Simulation summary

Formula; Symmetry; System; Theory; Remark; Result
Si46N32C26H28 model of a-SiCN:H at 21 at% H; -; reaction Si-H + HBr → Si-Br + H2 of one molecule with one Si-H bond, reactive Si–H bond of 1.49 Å, one chosen for a low product, attacked Si bound to 1 H, 2 N, 1 C, leaving H bound to 1 Si; r2SCAN on r2SCAN+rVV10 geometries; "not checked against measurements; the glass is a bond-switching model; this glass's gap and easiest reactions may be those of defects"; relative energy ΔE of the reactant complex (free gas + empty glass = 0) 0.26 eV
amorphous Ga-Zn oxide (Ga:Zn = 1:2); -; "Ga atom (bonded to 4 O; 3.44 Å from the defect) at interstitial H (charge -1; as H on metal; nearest metals Ga at 1.6 Å, Ga at 2.4 Å, Zn at 3.0 Å, Zn at 3.2 Å and Zn at 3.3 Å)"; LAK on r2SCAN geometries; "such values missed their lab check; a learned potential made the glass; usually not the lowest form at this charge; includes a lasting rearrangement of the glass"; C_Q(⁷¹Ga) 27.6 MHz
beta-gallium sesquioxide; -; Ga-site Re, charge +2, spin 1, on the Ga site with 6 O at a mean 2.00 Å, about C1 symmetry, nucleus: Ga with 4 O at 1.81 to 1.90 Å, 3.42 Å from the atom with the most spin; DD-PBE0 on HSE06 geometries; -; "⁶⁹Ga quadrupole coupling constant 31.0 MHz; site spin magnetisation (Voronoi-cell integration) 0.005 electrons"
hydroxylated α-quartz SiO2(10-10) with 7.6 vicinal silanols nm⁻²; -; etch step (*O)3SiF + HF(g) + HF(g) → (*O)2SiF2 + *OH + HF(g) (HF breaking the Si-O back bond, with a second HF as the proton's relay), 1.31 nm² slab model; transition-state theory on r2SCAN+rVV10; "this method missed its lab check on barriers; a lower path may exist; the reference surface relaxed to a lower form"; "log₁₀ of the surface reaction rate constant k (s⁻¹) from the adsorbed state at 25 °C -22.9; log₁₀ of the surface reaction rate constant k (s⁻¹) from the adsorbed state at 250 °C -8.1; log₁₀ of the surface reaction rate constant k (s⁻¹) from the adsorbed state at 600 °C -0.3"
monoclinic hafnium(IV) oxide; P21/c; N-N pair (N_O–N_O), O sites: CN = 3 to Hf, d_avg = 2.08 Å, and CN = 3 to Hf, d_avg = 2.08 Å, M = 1 μB (q = +3), 2 μB (q = +2), metastable at q = +3; HSE06; "it has rearranged away from the named sites; the spin is unsure; the host also self-traps holes; such barriers missed their lab check, and real ones can be far lower"; "hole capture barrier Eb (classical, CCD, initial charge state q = +2) 0.08 eV; nonradiative hole capture barrier in the Marcus approximation, charge state +2 before capture 0.06 eV"
amorphous mixed oxide of indium, gallium and zinc in the atomic proportions 2:1:1; -; O atom (neighbours Ga at 1.85 Å (which has 4 O), Zn at 1.99 Å (4 O), In at 2.12 Å (6 O), In at 2.33 Å (5 O)), pristine structure from quench run 5, 1 eV line broadening, absolute energy scale set by the measured peak of ZnO; r2SCAN with half a core hole; "not checked against measurements; a learned potential made the glass"; "absolute height of the 1st of 2 peaks in the oxygen K-edge absorption spectrum 0.96 Mb; oxygen K-edge photoabsorption cross section at peak 2 of 2 1.08 Mb"
amorphous mixed oxide of indium, gallium and zinc in the atomic proportions 1:4:1; -; "Zn atom (neighbours O at 2.02, 2.03, 2.06, 2.07 and 2.14 Å; nearest metal Ga at 2.72 Å), defect-free, melt-quenched sample 5"; r2SCAN; "not checked against measurements; a learned potential made the glass"; initial-state Zn 1s core-level binding energy shift relative to the Zn average in the defect-free film -0.41 eV
the reaction HCHO* → HCO* + H* on Ru(0001) precovered with 5.9 CH3 per nm²; -; 1.02 nm² cell; RPBE//rev-vdW-DF2; -; "reaction barrier measured from the adsorbed reactant 0.06 eV; change in apparent activation energy relative to the clean surface, both measured from the gas phase 0.25 eV"